Calculated properties

Sb atom inserted into amorphous Ta₂N, initially placed in the largest voids and relaxed, averaged over sites / r²SCAN (remark: this method missed its lab check; a learned potential made the glass; other atoms move most in some hops; some hops don't start from their lowest state; single hops understate the barrier to diffusion) / smallest single-jump activation barrier 2.10 eV
interstitial O near the interface of Al2SiO5 on GaN(0001), 0.4 Å into the amorphous Al2SiO5 from interface 2, the N face, (000-1), of GaN against Al2SiO5, bonded to 1 H + 1 N at charge 0, bonded to 2 Al at charge -2, Fermi level at the VBM of GaN, against O2 molecules / HISS (remark: one site in one model; includes a wider rearrangement of the stack; the defect moves or rebonds away from this site; not checked against measurements) / formation energy for a defect charge of -1 1.16 eV
a single S adatom on monolayer 1T-ZrS2 / r2SCAN+rVV10 (remark: not checked against measurements) / energy of adsorption from the free atom (negative for stable adsorption) -2.289 eV
rhodium aluminide (No. 221), diffusion of interstitial Br / r2SCAN+rVV10 on rescaled r2SCAN geometries (remark: not checked against measurements; the small cell strains the interstitial, raising its energy; the small cell strains the saddle, raising its energy) / 3D migration energy barrier Em without zero-point correction 0.71 eV / Em for 3D diffusion (incl. r2SCAN ZPE) 0.70 eV
single Al adatom on the V(110) surface / RPBE (remark: the same calculation in r2SCAN+rVV10 missed its lab check on barriers; the slab's magnetism may be an artefact) / hopping barrier along the easiest diffusion direction 0.088 eV
α-cristobalite SiO2(101) with 4.9 single silanols per nm², band of the Si-O stretch of OH bonded to Hf and Si (one mode per cell) at the reacting site after the step O-HfCl3* + tBuOH → O-HfCl2(OtBu)* + HCl (earlier: HfCl4 binds at O-H and loses Cl as HCl), 1.6 nm² cell / GGA-PBEsol (remark: such values missed their lab check in r2SCAN+rVV10; the product may have lower forms) / harmonic vibrational wavenumber ν̃ 813 cm-1
In in place of one Ti atom 0.6 Å below the Si/Ti-terminated C54-TiSi2(131) surface, axes a < b < c, In relaxes off the site / rev-vdW-DF2 / h_In above the clean-surface top atomic plane -0.03 Å / In displacement from the ideal lattice site 1.19 Å / In–Si NN distance 2.72 Å / In–Ti NN distance 3.27 Å / Bader net atomic charge Q(In) 0.33 e / maximum displacement of the host atoms 1.19 Å
hafnium silicate (No. 141), N–P defect pair (NO–PSi), charge +1, spin 1/2, about Cs symmetry, nucleus: O with 1 Si at 1.63 Å and 2 Hf at 2.11 to 2.31 Å, 2.8 Å from the atom with the most spin, mean of 2 alike / r2SCAN on HSE06 geometries / integrated spin magnetization in the atom's Voronoi volume 0.027 electrons